{"compound": "GdRhAl", "space_group": "Pnma", "method": "r2SCAN meta-GGA", "mass per unit volume [g/cm3]": 8.22, "E_compound − E_competing phases [meV per atom]": -41, "cohesive energy (E_coh) [eV per atom]": 5.26, "total density of states (TDOS) at EF [per eV per atom]": 0.60}
{"compound": "PbLaO2Cl", "space_group": "Cmcm", "method": "r2SCAN+rVV10", "mass per unit volume [g/cm3]": 6.98, "E_compound − E_competing phases [meV per atom]": 43, "cohesive energy (E_coh) [eV per atom]": 5.48}
{"compound": "B2 AuYb", "method": "r2SCAN meta-GGA", "mass per unit volume [g/cm3]": 13.60, "E_compound − E_competing phases [meV per atom]": 22, "cohesive energy (E_coh) [eV per atom]": 3.65, "total density of states (TDOS) at EF [per eV per atom]": 0.98}
{"compound": "Ag2ReCl6 (silver hexachlororhenate)", "space_group": "No. 148", "method": "r2SCAN+rVV10", "mass per unit volume [g/cm3]": 5.04, "E_compound − E_competing phases [meV per atom]": -38, "cohesive energy (E_coh) [eV per atom]": 3.30}
{"compound": "full-Heusler TiFe2Ge", "method": "DFT (PBE)", "mass per unit volume [g/cm3]": 7.97, "E_compound − E_competing phases [meV per atom]": -69, "cohesive energy (E_coh) [eV per atom]": 5.19}
{"compound": "Mn2LiKP2", "space_group": "No. 129", "method": "r2SCAN meta-GGA", "mass per unit volume [g/cm3]": 3.09, "E_compound − E_competing phases [meV per atom]": 4, "cohesive energy (E_coh) [eV per atom]": 3.34}
{"compound": "Heusler AlMnIr2", "space_group": "No. 225", "method": "r2SCAN meta-GGA", "mass per unit volume [g/cm3]": 14.11, "E_compound − E_competing phases [meV per atom]": 18, "cohesive energy (E_coh) [eV per atom]": 6.02, "total density of states (TDOS) at EF [per eV per atom]": 0.44}
{"compound": "Hf2Cs3F11", "space_group": "No. 139", "method": "r2SCAN meta-GGA", "mass per unit volume [g/cm3]": 4.52, "E_compound − E_competing phases [meV per atom]": 35, "cohesive energy (E_coh) [eV per atom]": 5.28}
{"compound": "TiAg2BaSe4", "space_group": "No. 28", "method": "r2SCAN meta-GGA", "mass per unit volume [g/cm3]": 4.89, "E_compound − E_competing phases [meV per atom]": 27, "cohesive energy (E_coh) [eV per atom]": 3.95}
{"compound": "Mn4AsCl5", "space_group": "No. 2", "method": "r2SCAN+U+rVV10", "mass per unit volume [g/cm3]": 3.53}
{"compound": "Bi2Ti", "space_group": "No. 70", "method": "r2SCAN meta-GGA", "mass per unit volume [g/cm3]": 10.61, "E_compound − E_competing phases [meV per atom]": 2, "cohesive energy (E_coh) [eV per atom]": 3.24, "total density of states (TDOS) at EF [per eV per atom]": 0.40}
{"compound": "Pt3Y2Si5", "space_group": "No. 72", "method": "r2SCAN meta-GGA", "mass per unit volume [g/cm3]": 8.84, "E_compound − E_competing phases [meV per atom]": -18, "cohesive energy (E_coh) [eV per atom]": 5.89, "total density of states (TDOS) at EF [per eV per atom]": 0.23}